Simulation summary

At the r²SCAN+rVV10 level, the etch step (*N)SiF3 + H2O(g) + H2O(g) → *NH + H2O(g) + SiF3(OH)(g) (H2O breaking the last Si-N back bond, with a second H2O as the proton's relay; once the site has reacted with 2 HF; the site also has a dative bond) on β-Si3N4(0001) with 6.0 NH2 and 6.0 NH per nm² (1.50 nm² cell) (remark: other bonds change too; the reference surface relaxed to a lower form) shows a length of the new N-H bond in the product of 1.01 Å.